* Hf<sub>0.5</sub>Zr<sub>0.5</sub>O<sub>2</sub> (tetragonal, P42/nmc, (100) orientation) between the Ti-terminated (111) faces of two TiN electrodes shorted together, 8 cation planes thick, ordered alloy, clamped to the polar phase's lattice, pseudocubic indices, fourfold axis in the plane along the polar phase's long axis, rock-salt TiN strained to fit the film, abrupt single-domain model, at the wider of its two interfaces: r2SCAN+rVV10 (remark: not checked against measurements) number of contacts per unit area between film O and electrode Ti atoms 22.7 per nm², minimum O(film)–Ti(electrode) interatomic distance d<sub>min</sub> 2.09 Å, average contact length d<sub>avg</sub> from oxygen in the film to titanium in the electrode 2.19 Å, number of contacts per unit area between film Zr and electrode Ti atoms 12.6 per nm², minimum Zr(film)–Ti(electrode) interatomic distance d<sub>min</sub> 2.88 Å, average contact length d<sub>avg</sub> from zirconium in the film to titanium in the electrode 3.30 Å